Computed values

Crystal, Symmetry, measured, Method, Calculated VBM–CBM gap [eV]
AlAs5Ga4, I-4, "Al0.2Ga0.8As (alloy, F-43m): band gap 1.76 eV (film, low temperature, -400 mV bias, photocurrent onset)", HSE06, 1.75
MoO2Br2, Cc, -, HSE06, 2.19
Be3Cu2GeNi2, P4/mmm, -, r2SCAN, 0.00
CaMgS2, R-3m, -, evGW0, 4.87